First-principles data

## amorphous WO3 with 4.1 OH per nm² (a model of tungsten's native oxide), reaction O-H* + HfCp2Cl2 → O-Hf(C5H5)Cl2* + CpH (HfCp2Cl2 = dichlorobis(cyclopentadienyl)hafnium), 1.46 nm² cell, gas at 10 Pa
transition-state theory on rev-vdW-DF2//r²SCAN+rVV10 results
remark: this method missed its lab check on sticking probabilities; a lower path may exist; one patch of a glass that a learned potential made; with estimated vibrations
log10 of the net rate per site in s⁻¹ at 150 °C, ignoring competing reactions: -6.4
log10 of the net rate per site in s⁻¹ at 250 °C, ignoring competing reactions: -5.6
log10 of the net rate per site in s⁻¹ at 350 °C, ignoring competing reactions: -5.1
log10 of the net rate per site in s⁻¹ at 450 °C, ignoring competing reactions: -4.7

## amorphous SiO$_{2}$ surface with an OH density of 4.1 nm⁻², reaction O-H* + Ru(chd)(CO)3 → O-Ru(CO)3(chd·H)* (Ru(chd)(CO)3 = tricarbonyl(1,3-cyclohexadiene)ruthenium), 10 Pa gas pressure, 1.45 nm² cell
transition-state theory on ωB97M-V//r²SCAN+rVV10 results
remark: r2SCAN+rVV10 missed its lab check on sticking probabilities; an approximate top, which may be no true saddle; one patch of a glass that a learned potential made; the product can fall back, so it assumes a further step that takes 1 s; the slab has a lower form
log10 of the net rate per site in s⁻¹ at 150 °C, ignoring competing reactions: -7.9
log10 of the net rate per site in s⁻¹ at 250 °C, ignoring competing reactions: -9.3
log10 of the net rate per site in s⁻¹ at 350 °C, ignoring competing reactions: -10.3
log10 of the net rate per site in s⁻¹ at 450 °C, ignoring competing reactions: -11.0

## β-Si$_{3}$N$_{4}$(0001) with mixed OH/NH termination (6.0 and 6.0 groups per nm², respectively), reaction N-H* + RuO4 → N-RuO3(OH)*, 10 Pa gas pressure, 1.50 nm² cell
transition-state theory on r²SCAN+rVV10 results
remark: this method missed its lab check on sticking probabilities; a lower path may exist; the product can fall back, so it assumes a further step that takes 1 s; the slab has a lower form; with estimated vibrations
log10 of the net rate per site in s⁻¹ at 150 °C, ignoring competing reactions: -27.2
log10 of the net rate per site in s⁻¹ at 250 °C, ignoring competing reactions: -24.4
log10 of the net rate per site in s⁻¹ at 350 °C, ignoring competing reactions: -22.4
log10 of the net rate per site in s⁻¹ at 450 °C, ignoring competing reactions: -21.0

## amorphous HfO2 with 6.7 OH per nm², reaction O-[C3H9Si]* + MoCl5 → O-MoCl4* + [C3H9Si]Cl at a full inhibitor layer of (dimethylamino)trimethylsilane (bound by SiMe3(NMe2) + H* → SiC3H9* + C2H7N; 2.5 per nm²), 1.19 nm² cell, gas at 10 Pa
transition-state theory on optB88-vdW//r²SCAN+rVV10 results
remark: not checked against measurements; an unconfirmed saddle; one patch of a glass that a learned potential made; other bonds change too; with estimated vibrations
log10 of the net rate per site in s⁻¹ at 250 °C, ignoring competing reactions: -8.7
log10 of the net rate per site in s⁻¹ at 400 °C, ignoring competing reactions: -7.2
log10 of the net rate per site in s⁻¹ at 550 °C, ignoring competing reactions: -6.3

## clean TiN(100) surface, reaction ZrCl4 → ZrCl3* + Cl* at a full inhibitor layer of butanethiol (bound by BuSH → C4H9S* + ½ H2; 5.6 per nm²), less one molecule per cell,, 10 Pa gas pressure, 1.78 nm² cell
transition-state theory on rev-vdW-DF2//r²SCAN+rVV10 results
remark: not checked against measurements; an unconfirmed saddle; its electronic state is in doubt; other bonds change too; the inhibitors move aside, over an unknown barrier; the reference layer relaxed to a lower form; with estimated vibrations
log10 of the net rate per site in s⁻¹ at 150 °C, ignoring competing reactions: -14.4
log10 of the net rate per site in s⁻¹ at 250 °C, ignoring competing reactions: -12.0
log10 of the net rate per site in s⁻¹ at 350 °C, ignoring competing reactions: -11.4

## bare Mo(110) slab, reaction MoO2(acac)2 → C10H13MoO6* + H* (by C-H scission; MoO2(acac)2 = bis(acetylacetonato)dioxomolybdenum) at a full inhibitor layer of bis(dimethylamino)dimethylsilane (bound by SiMe2(NMe2)2 → SiC6H17N2* + ½ H2; 2.0 per nm²), less one molecule per cell,, 10 Pa gas pressure, 1.54 nm² cell
transition-state theory on r²SCAN+rVV10 results
remark: not checked against measurements; assumes that the H is carried off; with estimated vibrations
log10 of the net rate per site in s⁻¹ at 150 °C, ignoring competing reactions: 4.1
log10 of the net rate per site in s⁻¹ at 250 °C, ignoring competing reactions: 4.1
log10 of the net rate per site in s⁻¹ at 350 °C, ignoring competing reactions: 4.1

## amorphous Al2O3 with 7.2 OH per nm², reaction O-H* + MoCl5 → O-MoCl4* + HCl at a full inhibitor layer of 1,3-diisopropylimidazol-2-ylidene (bound by IiPr → IiPr*; 0.9 per nm²), 1.11 nm² cell, gas at 10 Pa
transition-state theory on rev-vdW-DF2//r²SCAN+rVV10 results
remark: not checked against measurements; one patch of a glass that a learned potential made; the slab has a lower form; with estimated vibrations
log10 of the net rate per site in s⁻¹ at 250 °C, ignoring competing reactions: 4.1
log10 of the net rate per site in s⁻¹ at 400 °C, ignoring competing reactions: 4.1
log10 of the net rate per site in s⁻¹ at 550 °C, ignoring competing reactions: 4.0

## amorphous Ta$_{2}$O$_{5}$ surface with an OH density of 4.7 nm⁻², reaction O-[C3H9Si]* + MoO2Cl2 → O-MoOCl2(O[C3H9Si])* at a full inhibitor layer of (dimethylamino)trimethylsilane (bound by SiMe3(NMe2) + H* → SiC3H9* + C2H7N; 3.9 per nm²), 10 Pa gas pressure, 1.27 nm² cell
transition-state theory on r²SCAN+rVV10 results
remark: not checked against measurements; one patch of a glass that a learned potential made; the product can fall back, so it assumes a further step that takes 1 s; the slab has a lower form; with estimated vibrations
log10 of the net rate per site in s⁻¹ at 250 °C, ignoring competing reactions: -20.1
log10 of the net rate per site in s⁻¹ at 400 °C, ignoring competing reactions: -17.2
log10 of the net rate per site in s⁻¹ at 550 °C, ignoring competing reactions: -16.7

## bare Ru(0001), reaction HfCp(NMe2)3 → C11H22HfN3* + H* (by C-H scission; HfCp(NMe2)3 = (cyclopentadienyl)tris(dimethylamido)hafnium) at a full inhibitor layer of trimethoxy(propyl)silane (bound by Si(nPr)(OMe)3 → SiC6H15O3* + ½ H2; 1.9 per nm²), less one molecule per cell,, 1.57 nm² cell, gas at 10 Pa
transition-state theory on r²SCAN+rVV10 results
remark: not checked against measurements; assumes that the H is carried off; with estimated vibrations
log10 of the net rate per site in s⁻¹ at 150 °C, ignoring competing reactions: 4.1
log10 of the net rate per site in s⁻¹ at 250 °C, ignoring competing reactions: 4.1
log10 of the net rate per site in s⁻¹ at 350 °C, ignoring competing reactions: 4.0

## bare W(110) slab, reaction PhCOOH → C7H5O2* + H* (by O-H scission; PhCOOH = benzoic acid), 10 Pa gas pressure, 1.13 nm² cell
transition-state theory on optB88-vdW//r²SCAN+rVV10 results
remark: r2SCAN+rVV10 missed its lab check on sticking probabilities
log10 of the net rate per site in s⁻¹ at 150 °C, ignoring competing reactions: 4.4
log10 of the net rate per site in s⁻¹ at 250 °C, ignoring competing reactions: 4.3
log10 of the net rate per site in s⁻¹ at 350 °C, ignoring competing reactions: 4.3
log10 of the net rate per site in s⁻¹ at 450 °C, ignoring competing reactions: 4.2

## amorphous MoO3 with 4.1 OH per nm² (a model of molybdenum's native oxide), reaction MoCl5 → MoCl4* + Cl* at a full inhibitor layer of aniline (bound by aniline + OH* → C6H6N* + H2O; 2.7 per nm²), less one molecule per cell,, 1.46 nm² cell, gas at 10 Pa
transition-state theory on r²SCAN+rVV10 results
remark: not checked against measurements; a structure isn't fully relaxed; from a constrained structure, not a true saddle; one patch of a glass that a learned potential made; the product can fall back, so it assumes a further step that takes 1 s; with estimated vibrations
log10 of the net rate per site in s⁻¹ at 250 °C, ignoring competing reactions: -1.3
log10 of the net rate per site in s⁻¹ at 400 °C, ignoring competing reactions: -1.6
log10 of the net rate per site in s⁻¹ at 550 °C, ignoring competing reactions: -3.6